Simulation summary

Calculations on a single Br impurity on a subsurface Ni site 1.7 Å deep in ferromagnetic Ni(100) (Br moves off-site on relaxation) with rev-vdW-DF2 (remark: metastable, as the impurity lies over 1 eV lower away from the site) yield a height of Br above the clean surface's top atoms of -0.69 Å, a displacement of Br from the lattice site of 1.00 Å, a distance from Br to the nearest Ni of 2.26 Å, a Bader charge of Br of -0.29 e, a change in the slab's magnetic moment of -1.9 μB and a largest displacement of a host atom of 0.41 Å.